DFT results

[DFT (PBEsol)] Li2AuSb (F-43m), r2SCAN-relaxed structure (remark: the lattice has imaginary phonons at 295 K in one or more functionals): mean Fermi velocity vF = 7.48 ×10⁵ m/s
[HSE06 ΔSCF on r2SCAN geometries] α-Al2O3, C–Si defect pair (C_O–Si_Al), charge -1, atom: C with 1 Si at 1.72 Å and 3 Al at 1.86 to 1.93 Å, part of the defect (remark: such values missed their lab check): C 1s core-level binding energy shift relative to substitutional C on the Al site in charge state +1 = -13.33 eV
[hybrid DFT (HSE06)] GaN, W incorporated on the Ga sublattice, total magnetic moment 0 μB for q = +3 and 1 μB for q = +2 (remark: from an extrapolated curve; such barriers missed their lab check, and real ones can be far lower): classical electron capture barrier at charge +3 from the configuration coordinate diagram = 0.55 eV
[LAK on r2SCAN geometries] low-density amorphous structure of InGaZnO4 at 5.53 grams per cubic centimetre, O atom (bonded to 1 In and 2 Ga; to 2 In and 2 Ga without the defect; 2.56 Å from the defect) at an O vacancy holding two H (charge 0; as two H on metals; the missing O was bonded to 2 In, 1 Ga and 1 Zn; nearest metals Ga at 1.7 Å, Zn at 2.1 Å, In at 2.5 Å, In at 2.8 Å and Ga at 2.9 Å) (remark: such values missed their lab check; a learned potential made the glass): C_Q(¹⁷O) = -2.84 MHz
[r2SCAN-D4//ωB97X-D3(BJ)] homogeneous gas reaction in which TaI5 and Al(C2H5)3 swap ligands to yield Ta(C2H5)I4 and Al(C2H5)2I (remark: not checked against measurements): activation enthalpy at 298 K relative to the separated reactants on the singlet surface = -22.6 kJ mol⁻¹
[DFT (PBEsol)] lutetium-doped Hf0.5Zr0.5O2 in the polar Pca2_1 phase, Lu on 6.25% of cation sites with compensating V_O on 1.56% of O sites, (001) film, -2% biaxial strain, one Hf15Zr15Lu2O63 SQS (remark: not checked against measurements): calculated band-gap energy (counting any defect levels) = 3.4 eV
[PBEsol on r2SCAN+rVV10 geometries] a shorted capacitor of polar (Pca21) HfO2 (111) between Ru(0001) electrodes, 6 cation planes thick, hcp Ru strained to fit the film, abrupt single-domain model, polarization counted from cubic fluorite (remark: the same calculation in HSE06 missed its lab check): electron barrier height for polarization directed away from the interface = 1.82 eV, Schottky barrier for electrons ΦBn (P toward the contact) = 2.00 eV, depth of the valence-band maximum below the electrode Fermi level (P away from the interface) = 2.54 eV, φBp at the interface where P points from the film into the electrode = 2.36 eV
[RPBE//rev-vdW-DF2] atomic Br adsorbed on Si-terminated hexagonal MoSi2(10-11) (remark: the same calculation in rev-vdW-DF2 missed its lab check on binding energies; the surface itself rearranges): G_ads (harmonic), 10 Pa, 200 °C = -1.52 eV, G_ads (harmonic), 10 Pa, 300 °C = -1.31 eV, G_ads (harmonic), 10 Pa, 400 °C = -1.10 eV
[PBEsol + Boltzmann transport with a constant mean free path] SrCo2Al9 (P6/mmm), r2SCAN-relaxed structure (remark: the same calculation in r2SCAN missed its lab check): ordinary Hall effect (OHE) coefficient in a weak a-axis magnetic field at 295 K (negative for electrons) = 12.7 ×10⁻¹⁰ m³/C, ordinary Hall resistivity per unit field ρH/B at 295 K for weak B along c (negative for electron-like conduction) = 6.49 ×10⁻¹⁰ m³/C, low-field ordinary Hall constant at 295 K, averaged over field directions (positive if hole-like) = 10.6 ×10⁻¹⁰ m³/C
[rev-vdW-DF2] decomposition of surface-bound CH3CH2NHCH3 to surface-bound CH3CHNHCH3 and hydrogen adatom on Ru(0001): transition-state C–H bond length for the bond being broken = 1.51 Å, absolute value of the transition-state imaginary frequency, frozen slab = 931 cm-1, net charge on the adsorbate at the saddle point (Bader partitioning) = -0.03 e, ZPE correction to Ea,fwd = -0.16 eV
[DFT (r2SCAN)] single O atom inserted into amorphous TiSi, no ZPVE, mean of per-cell values (remark: not checked against measurements; a site's energy may be too low, if the glass itself settled; a most stable site has a host atom moved to another place, and a lower one may have been missed; for H in metallic glasses such barriers are mostly above the measured ones; a learned potential made the glass): diffusion activation energy ED = 2.04 eV
[r2SCAN+rVV10] otherwise H-passivated Si(001)-(2×1) surface, band of the scissor of SiH2 bonded to Cl and Ge (one mode per cell) at the reacting site after the step SiH2Cl2(g) → SiH2Cl* + Cl* (at the two atoms of one dimer (bare Si and bare Ge)), 2.4 nm² surface cell (remark: not checked against measurements; this method's intensities are noisy on Si and Ge, and weak ones by twofold or more; the product may have lower forms): absolute IR intensity A per cell (E-field perpendicular to the surface) = 1.4 km/mol
[transition-state theory on rev-vdW-DF2//r2SCAN+rVV10] amorphous SiO2 with 4.1 OH per nm², reaction O-H* + Hf(MeCp)2Me(OMe) → O-Hf(MeCp)2Me* + MeOH (Hf(MeCp)2Me(OMe) = methoxo(methyl)bis(methylcyclopentadienyl)hafnium) at a full inhibitor layer of acetic acid (bound by AcOH + OH* → C2H3O2* + H2O; 3.4 per nm²), less one molecule per cell,, 1.45 nm² cell, gas at 10 Pa (remark: not checked against measurements; one patch of a glass that a learned potential made; the slab has a lower form; with estimated vibrations): log10 of the rate constant from the adsorbed state in s⁻¹ at 250 °C = 2.3
[hybrid DFT (HSE06)] Pca2_1 Hf0.5Zr0.5O2:(Al,Y) with 6.25% Al and 6.25% Y on the cation sublattice and 3.12% charge-compensating V_O on the O sublattice, zero external stress, random alloy modelled by one Hf14Zr14Al2Y2O62 SQS: mean static relative permittivity at constant strain = 28.4, static relative permittivity εr along the long axis a at constant strain = 20.2, κ along b (static, fixed strain) = 27.2, εc at fixed strain (static, polar axis) = 37.8
[PBE0-D3(BJ)] the gas-phase reaction ReCl(CO)5 → ReCl(CO)4 + CO: reactant Re-C distance to the leaving group = 2.003 Å, summed Wiberg-Mayer bond order to the departing ligand = 0.79, relaxed force constant of the bond that breaks = 235 N/m, Σq_Bader over the atoms of the leaving ligand, reactant state = -0.13 e, electronic dissociation energy to unrelaxed fragments = 202 kJ mol⁻¹
[scalar-relativistic r2SCAN] an isolated pair of neutral Rh and Te atoms, lowest electronic state found, classical scattering by the repulsive part of the potential, by centre-of-mass energy (remark: not checked against measurements): diffusion cross-section Q⁽¹⁾ at E = 100 eV = 5.32 Å², diffusion cross-section Q⁽¹⁾ at E = 300 eV = 3.50 Å², diffusion cross-section Q⁽¹⁾ at E = 1000 eV = 1.96 Å², diffusion cross-section Q⁽¹⁾ at E = 3000 eV = 1.07 Å²